First-principles data

According to LAK, Al3 Eu1 Ga1 (I-4m2) (under biaxial strain of +2% in the (001) plane) (remark: doubtful) has a DOS within ~0.2 eV of EF of 0.301 states/eV per atom and a spin polarization near EF of 31.19 %.
According to DFT-PBEsol, Nb1 O6 Pb1 Sn1 Zr1 (Imm2) (uniaxial strain ∥ [100]: +3%, transverse dimensions constant) has a DOS within ~0.2 eV of EF of 0.280 states/eV per atom, an E_strain of 6.642 meV atom⁻¹ and a uniaxial stress (+ tensile, − compressive) of 5.405 GPa.
According to DFT-PBE, WC-type NbN (P-6m2) has a DOS within ~0.2 eV of EF of 0.114 states/eV per atom and an energy relative to the rock-salt phase of -174.2 meV atom⁻¹.
At the DFT-PBEsol level, Al1 Ba1 Si1 (P-6m2) (under biaxial strain of -0.5% in the (0001) plane) shows a DOS within ~0.2 eV of EF of 0.570 states/eV per atom, a ⟨vF⟩ of 4.266 10⁵ m/s, an E_strain of 0.661 meV atom⁻¹ and an avg. in-plane stress (+ = tension) of -0.730 GPa.
According to DFT-PBE, Si5 Sn3 (P3m1) has a DOS within ~0.2 eV of EF of 0.229 states/eV per atom.
At the DFT-r2SCAN level, Fe1 N1 O2 Sr1 (P4/mmm) shows a DOS within ~0.2 eV of EF of 0.406 states/eV per atom, a spin polarization near EF of 39.67 % and a largest local spin magnetic moment μ_spin of 2.681 Bohr magnetons.
At the DFT-PBEsol level, MgCu2ZnO4 (P3m1) shows a DOS within ~0.2 eV of EF of 0.754 states/eV per atom.
At the SCAN level, Cs1 O2 V1 (P4/mmm) (remark: not the ground state) shows a DOS within ~0.2 eV of EF of 0.758 states/eV per atom, a ⟨vF⟩ of 2.849 10⁵ m/s, a spin polarization near EF of 57.14 % and a largest local spin magnetic moment μ_spin of 2.656 Bohr magnetons.
According to DFT-PBEsol, Ga1 Ni1 Pd2 (Pmm2) has a DOS within ~0.2 eV of EF of 0.753 states/eV per atom and a ⟨vF⟩ of 2.723 10⁵ m/s.
At the LAK level, Co1 Ni2 Ru1 (R-3m) shows a DOS within ~0.2 eV of EF of 1.120 states/eV per atom, a ⟨vF⟩ of 3.442 10⁵ m/s, a spin polarization near EF of -42.06 % and a largest local spin magnetic moment μ_spin of 2.026 Bohr magnetons.
At the rSCAN level, Ru2N (R-3m) (+5.4% shear strain between [0001] and [1-100]) shows a DOS within ~0.2 eV of EF of 1.032 states/eV per atom, a ⟨vF⟩ of 4.348 10⁵ m/s, an E_strain of 4.575 meV atom⁻¹ and a tangential stress of 2.207 GPa.
According to DFT-r2SCAN, dizirconium silicide (I4/mcm) has a DOS within ~0.2 eV of EF of 0.463 states/eV per atom.
According to revTPSS, Nb2 Ru3 (R-3m) (at the lattice parameters of Mo2Ru3) has a DOS within ~0.2 eV of EF of 1.044 states/eV per atom.
According to r2SCAN+rVV10, Sn2TaSe3Te3 (P3m1) has a DOS within ~0.2 eV of EF of 0.502 states/eV per atom.
At the AM05 level, Co3 Fe1 Mn1 Pt3 (Pmmm) shows a DOS within ~0.2 eV of EF of 1.397 states/eV per atom, a spin polarization near EF of 16.37 % and a largest local spin magnetic moment μ_spin of 2.845 Bohr magnetons.
According to DFT-PBE, Ge1 Hf2 (I4/mcm) (under biaxial strain of -1.5% in the (100) plane) has a DOS within ~0.2 eV of EF of 0.361 states/eV per atom, an E_strain of 7.654 meV atom⁻¹ and an avg. in-plane stress (+ = tension) of -4.378 GPa.
According to DFT-r2SCAN, C2 Ga1 In1 Mn6 (Fm-3m) (FM ordering) has a DOS within ~0.2 eV of EF of 0.429 states/eV per atom, a spin polarization near EF of -43.09 % and a largest local spin magnetic moment μ_spin of 3.324 Bohr magnetons.
According to PBE+D3(BJ), Nb1 Pt1 S1 Se3 (P3m1) (at the lattice parameters of VPtSSe3) has a DOS within ~0.2 eV of EF of 0.523 states/eV per atom.
At the RPBE level, MnSbO3 (R3m) (-1% biaxial strain in the (0001) plane) shows a DOS within ~0.2 eV of EF of 0.136 states/eV per atom, a spin polarization near EF of 100 % and a largest local spin magnetic moment μ_spin of 3.693 Bohr magnetons.
At the SCAN level, C3 Nb2 Ta1 (R32) (uniaxial strain ∥ [0001]: +1.5%) shows a DOS within ~0.2 eV of EF of 0.764 states/eV per atom.
At the DFT-PBE level, GaAlNP (Pmm2) (+1% biaxial strain in the (001) plane) (remark: doubtful) shows a DOS within ~0.2 eV of EF of 0.026 states/eV per atom.
At the DFT-PBE level, TaW2MoP4 (Pmm2) (+2% uniaxial strain along [100]) shows a DOS within ~0.2 eV of EF of 0.405 states/eV per atom, an E_strain of 4.747 meV atom⁻¹ and a uniaxial stress (+ tensile, − compressive) of 5.209 GPa.
According to DFT-PBEsol, Mg4Ag3Au (Im-3m) (-1.5% biaxial strain in the (001) plane) has a DOS within ~0.2 eV of EF of 0.286 states/eV per atom.
According to LAK, L11 PdPt has a DOS within ~0.2 eV of EF of 1.883 states/eV per atom and a ⟨vF⟩ of 3.228 10⁵ m/s.